First-principles data

half-Heusler CaAuBi / r2SCAN with spin-orbit coupling / r²SCAN bandgap Eg with SOC 0.00 eV
tetragonal NaMnAs (P4/nmm, No. 129), spins: c / r2SCAN with spin-orbit coupling / r²SCAN bandgap Eg with SOC 0.91 eV
trigonal Ca₂SnI₆ (P3̄m1, No. 164) / r2SCAN with spin-orbit coupling / r²SCAN bandgap Eg with SOC 2.18 eV
tetragonal ordered Mg₀.₂₅Cd₀.₅Zn₀.₂₅Po (I4̄2m, No. 121) / r2SCAN with spin-orbit coupling / r²SCAN bandgap Eg with SOC 0.00 eV
hexagonal BaHgSn (P6₃/mmc, No. 194) / r2SCAN with spin-orbit coupling / r²SCAN bandgap Eg with SOC 0.00 eV